First-principles data

* CsRbSr2As2 in P4mm: r2SCAN+rVV10 shifted to the HSE06 gap calculated onset above band gap 0.70 eV, onset of direct absorption at 10 per μm 2.53 eV, direct absorption at 589 nm 0.014 per μm, efficiency of an ideal solar cell 0.5 μm thick by direct absorption 11.6 %
* monoclinic Li₃CoFeO₅ in C2/m, no. 12: r2SCAN+U shifted to the HSE06 gap calculated onset above band gap 0.10 eV, onset of direct absorption at 10 per μm 2.51 eV, direct absorption at 589 nm 6.7 per μm, efficiency of an ideal solar cell 0.5 μm thick by direct absorption 24.4 %
* monoclinic C₁₂H₁₁Cl₂MnN₅O in Cc, no. 9: r2SCAN+rVV10 shifted to the HSE06 gap calculated onset above band gap 0.51 eV, onset of direct absorption at 10 per μm 4.09 eV, direct absorption at 589 nm 0.00 per μm, efficiency of an ideal solar cell 0.5 μm thick by direct absorption 4.6 %
* Ba2CuPaS5 in Cmc21: r2SCAN+rVV10 shifted to the HSE06 gap calculated onset above band gap 0.14 eV, onset of direct absorption at 10 per μm 2.67 eV, direct absorption at 589 nm 6.2 per μm, efficiency of an ideal solar cell 0.5 μm thick by direct absorption 29.4 %
* orthorhombic Cs₂CuBr₄ in Pnma, no. 62: r2SCAN+rVV10 shifted to the HSE06 gap calculated onset above band gap 0.05 eV, onset of direct absorption at 10 per μm 2.03 eV, direct absorption at 589 nm 10 per μm, efficiency of an ideal solar cell 0.5 μm thick by direct absorption 22.4 %
* tetragonal Nb₄Pt₅Sn₅ in I-4, no. 82: r2SCAN shifted to the HSE06 gap calculated onset above band gap 0.36 eV, onset of direct absorption at 10 per μm 1.81 eV, direct absorption at 589 nm 50 per μm, efficiency of an ideal solar cell 0.5 μm thick by direct absorption 21.5 %
* FrLiCdTe2 in I-4m2: r2SCAN shifted to the HSE06 gap + SOC calculated onset above band gap 0.07 eV, onset of direct absorption at 10 per μm 3.03 eV, direct absorption at 589 nm 1.5 per μm, efficiency of an ideal solar cell 0.5 μm thick by direct absorption 20.5 %
* tetragonal MgIn₂Se₄ in I-42m, no. 121: r2SCAN+rVV10 shifted to the HSE06 gap calculated onset above band gap 0.05 eV, onset of direct absorption at 10 per μm 3.18 eV, direct absorption at 589 nm 1.6 per μm, efficiency of an ideal solar cell 0.5 μm thick by direct absorption 20.8 %